Simulation summary

reaction MoCp(CO)2(NO)(g) + 14/5 CH3OH(g) → Mo(s) + 3/5 CpH(g) + 29/5 HCHO(g) + HCN(g) | optB88-vdW//rev-vdW-DF2 (remark: this method missed its lab check, putting depositions too far uphill) | ΔE_elec of reaction 5.17 eV | free energy change of the reaction at 200 °C, 1 bar of each gas 2.02 eV | free energy change of the reaction at 300 °C, 1 bar of each gas 1.48 eV | free energy change of the reaction at 400 °C, 1 bar of each gas 0.95 eV
reaction Ru(C6H6)(chd)(g) + 24 H2O(g) → Ru(s) + 12 CO2(g) + 31 H2(g), chd: 1,3-cyclohexadiene | RPBE//rev-vdW-DF2 (remark: this method missed its lab check, putting depositions too far uphill) | ΔE_elec of reaction 8.90 eV | free energy change of the reaction at 200 °C, 1 bar of each gas -5.70 eV | free energy change of the reaction at 300 °C, 1 bar of each gas -7.61 eV | free energy change of the reaction at 400 °C, 1 bar of each gas -9.60 eV